Calculated properties

We ran DFT-PBEsol on a (001) film of TiAl₂ (approx. thickness 12 Å, Si instead of the outermost Al) and found that its average DOS within approximately ±0.2 eV of the Fermi level is 0.522 states/eV per atom. We ran optB88-vdW on CsCl-type PtAl(1 1 0) surface (thickness t = 10.9 Å) and found that its average DOS within approximately ±0.2 eV of the Fermi level is 0.407 states/eV per atom. When NbW₂CN₂ (C2, #5) is calculated with DFT-PBEsol, the average DOS within approximately ±0.2 eV of the Fermi level is 0.299 states/eV per atom. When the (10-10) surface of TiMoC2 (R-3m) (4.4 Å film) is calculated with PW91, the average DOS within approximately ±0.2 eV of the Fermi level is 0.530 states/eV per atom. We ran DFT (LDA) on PbSi₃CGe₃(0 1 0) surface (Cm, #8) (thickness t = 11.5 Å) and found that its average DOS within approximately ±0.2 eV of the Fermi level is 0.300 states/eV per atom. We ran DFT-PBE on MoRu(112̄0) surface (P6̄m2, #187) (thickness t = 6.9 Å) and found that its average DOS within approximately ±0.2 eV of the Fermi level is 1.147 states/eV per atom. We ran DFT (LDA) on the (010) surface of Pt2Mo-type VNi2 (Immm) (3.5 Å film) and found that its average DOS within approximately ±0.2 eV of the Fermi level is 2.195 states/eV per atom. We ran DFT-r2SCAN on chromium gallium carbide MAX phase(101̄0) surface (thickness t = 4.9 Å) and found that its average DOS within approximately ±0.2 eV of the Fermi level is 0.694 states/eV per atom, its electron spin polarization in an energy window around E_F is -5.42 % and its maximum spin magnetic moment on a single atom is 1.731 Bohr magnetons. We ran rev-vdW-DF2 on a sheet of TaSnS₄ (P2/m, #10) (2 ML) and found that its average DOS within approximately ±0.2 eV of the Fermi level is 0.397 states/eV per atom. When AuCuAl₂(0 0 1) surface (P2₁/m, #11) (thickness t = 18.9 Å) is calculated with DFT (LDA) (remark: doubtful), the average DOS within approximately ±0.2 eV of the Fermi level is 0.248 states/eV per atom. We ran rSCAN on hcp scandium(0001) surface (thickness t = 20.3 Å) and found that its average DOS within approximately ±0.2 eV of the Fermi level is 2.111 states/eV per atom. We ran DFT-PBEsol on molybdenum diarsenide(1 0 0) surface (C2/m, #12) (thickness t = 15.8 Å) and found that its average DOS within approximately ±0.2 eV of the Fermi level is 0.522 states/eV per atom.